Computed values

We ran r2SCAN+rVV10 on the (11-23) surface plane of CaRh3Ge7 in R-3c, #167 and found that its surface energy γ is 1.29 J m⁻².

We ran r2SCAN+rVV10 on the (11-20) surface plane of Ga3PSe3 in R3m, #160 and found that its surface energy γ is 0.83 J m⁻².

When the (100) surface plane of ScHfGe4 in Amm2, #38 is calculated with DFT (r2SCAN), the surface energy γ is 1.27 J m⁻².

We ran DFT (r2SCAN) on the (001) surface plane of tetragonal β-bismuth sesquioxide and found that its surface energy γ is 0.39 J m⁻².

When the (010) surface plane of Ag2ZnGeSe2S2 in Pmn21, #31 is calculated with DFT (r2SCAN), the surface energy γ is 0.19 J m⁻².

When the (01-18) surface plane of Fe7Co in R-3m, #166 is calculated with DFT (r2SCAN), the surface energy γ is 2.58 J m⁻².

When the (010) surface plane of alpha-titanium(II) oxide is calculated with DFT (r2SCAN), the surface energy γ is 1.37 J m⁻².

We ran DFT (r2SCAN) on the (110) surface of Mn3Ni5 in Cmmm and found that its surface energy γ is 2.29 J m⁻².

When the (100) surface of Ga4SnSb2Se in I-4 is calculated with DFT (r2SCAN), the surface energy γ is 0.61 J m⁻².

When the (010) surface plane of ScZr3N4 in Cmmm, #65 is calculated with DFT (r2SCAN), the surface energy γ is 1.55 J m⁻².

We ran DFT (r2SCAN) on the (10-11) surface plane of YRu2O6 in P-31m, #162 and found that its surface energy γ is 1.13 J m⁻².

When the (010) surface plane of CuAlTeSe in Cc, #9 is calculated with DFT (r2SCAN), the surface energy γ is 0.39 J m⁻².

We ran r2SCAN+rVV10 on the (001) surface of AgCuGa2Te2Se2 in C2 and found that its surface energy γ is 0.59 J m⁻².

We ran r2SCAN+U on the (01-12) surface plane of 3R-silver iron oxide and found that its surface energy γ is 0.76 J m⁻².

When the (102) surface plane of bismuth copper selenium oxide in P4/nmm, #129 is calculated with DFT (r2SCAN), the surface energy γ is 0.46 J m⁻².

When the (110) surface plane of dizinc titanate in C2/m, #12 is calculated with DFT (r2SCAN), the surface energy γ is 0.96 J m⁻².

We ran DFT (r2SCAN) on the (111) surface plane of Nb5Ga3 in I4/mcm, #140 and found that its surface energy γ is 2.29 J m⁻².

We ran r2SCAN+rVV10 on the (100) surface plane of ordered Ga0.25Al0.75 in Pm-3m, #221 and found that its surface energy γ is 1.03 J m⁻².

When the (113) surface of BaMg4Si3 in P4/mmm is calculated with DFT (r2SCAN), the surface energy γ is 0.87 J m⁻².

When the (10-17) surface of RbYO2 in R-3m is calculated with DFT (r2SCAN), the surface energy γ is 0.65 J m⁻².

We ran DFT (r2SCAN) on the (20-21) surface plane of PbY3N2 in P63/mmc, #194 and found that its surface energy γ is 1.23 J m⁻².

When the (31-1) surface plane of Li2Ba2ThS5 in C2/m, #12 is calculated with r2SCAN+rVV10, the surface energy γ is 0.62 J m⁻².

When the (001) surface plane of YPt7Si2 in I4/mmm, #139 is calculated with r2SCAN+rVV10, the surface energy γ is 2.04 J m⁻².

When the (31-1) surface plane of Be2Sn2As3P in C2, #5 is calculated with DFT (r2SCAN), the surface energy γ is 0.91 J m⁻².

When the (10-10) surface plane of Ti10In3Sb3 in P-62m, #189 is calculated with DFT (r2SCAN), the surface energy γ is 1.49 J m⁻².

When the (112) surface plane of YTe2 in P4/nmm, #129 is calculated with r2SCAN+rVV10, the surface energy γ is 0.54 J m⁻².

We ran r2SCAN+rVV10 on the (101) surface of Ta11W5 in Pm and found that its surface energy γ is 3.18 J m⁻².

When the (001) surface of Cs2Pd3S4 in Fmmm is calculated with r2SCAN+rVV10, the surface energy γ is 0.18 J m⁻².

When the (20-1) surface of Ag2Ga2TeS3 in C2 is calculated with r2SCAN+rVV10, the surface energy γ is 0.51 J m⁻².

When the (001) surface plane of Ca3Pd2 in I4/mmm, #139 is calculated with r2SCAN+rVV10, the surface energy γ is 0.57 J m⁻².

We ran DFT (r2SCAN) on the (001) surface plane of disilver selenide in P212121, #19 and found that its surface energy γ is 0.44 J m⁻².

When the (1-20) surface plane of Ca4RhIn in P-1, #2 is calculated with DFT (r2SCAN), the surface energy γ is 0.70 J m⁻².